First-principles data

crystal & symmetry & theory & remark & result \\
\hline
AgBr$_6$MnRu & P312 & r2SCAN+U+rVV10 & the magnetic order is undecided & site magnetic moment (max.) 4.55 μ_B; magnetization 0.00 T; modulus of the electron spin polarization P(E$_F$) 0.0 %; energy of the lowest non-ferromagnetic order relative to the ferromagnetic state -2.2 meV per magnetic atom \\
CuMoS$_2$ & Pc & r²SCAN & - & site magnetic moment (max.) 1.37 μ_B; magnetization 0.00 T; energy of the lowest non-ferromagnetic order relative to the ferromagnetic state -144 meV per magnetic atom \\